DFT results

compound; case; theory; Bader charge of Co (ground state) [e]; Bader charge of Co (with the core hole, counting its charge) [e]; local spin moment of Co (ground state) [μB]; local spin moment of Co (with the core hole) [μB]
pristine cobalt (0001) substrate; "surface Co atom (bonded to 9 Co, and to C of the adsorbate; 0.1 Å above the adsorbate-free surface's top heavy atom; one of 3 alike) beside intact adsorbed CO, coverage 1.19 per nm²"; r2SCAN on r2SCAN+rVV10 geometries; 0.08; -0.03; 1.61; 0.34